DFT results

1. gas-phase dissociation Zr(NHMe)(NMe2)3 → Zr(NMe2)3 + NHMe: r2SCAN-D4//ωB97X-D3(BJ) (remark: not checked against measurements) bond cleavage energy at 0 K 3.72 eV
2. silanol-terminated SiO2 (α-cristobalite, (101) face) with 4.9 single ≡Si–OH sites per nm², P atom (in a molecule with no bond to the surface; bonded to 4 O) of intact adsorbed PO(OMe)3, areal coverage of 0.61 per square nanometer: r2SCAN+rVV10 minimum P–O bond length 1.48 Å, d_max(P–O) 1.57 Å, height h above the top non-H atom of the adsorbate-free slab 2.5 Å
3. clean AlN(10-10) surface, C atom (bonded to H and 2 C; 3.5 Å above the adsorbate-free surface's top heavy atom) of adsorbed Pt(MeCp)Me3 (with a ligand detached from its metal), areal coverage of 1.08 per square nanometer: PBEsol ΔSCF on r2SCAN+rVV10 geometries (remark: not checked against measurements; partly dissociated, with a bond stretched by over 18%) core-level C 1s binding-energy shift (relative to C bonded to H, 2 C and Pt in gaseous Pt(MeCp)Me3, 1.43, 1.43 and 2.33 Å from its heavy neighbours) -1.00 eV
4. the reaction Al(CH3)3* → Al(CH3)2* + CH3* on Rh(211) precovered with 1.7 acac per nm², 1.78 nm² cell, acac: acetylacetonate: harmonic transition-state theory on r2SCAN+rVV10//rev-vdW-DF2 (remark: the same calculation in rev-vdW-DF2 missed its lab check on clean surfaces' barriers; an adsorbed state may be short-lived; it may split as it lands; only an estimate, as no saddle converged; the slab's lower magnetic state isn't used; may be too fast, as any rise to the separated fragments isn't counted) decadic logarithm of the forward rate coefficient in s⁻¹ at 200 °C 10.2, decadic logarithm of the forward rate coefficient in s⁻¹ at 300 °C 10.7, decadic logarithm of the forward rate coefficient in s⁻¹ at 400 °C 11.1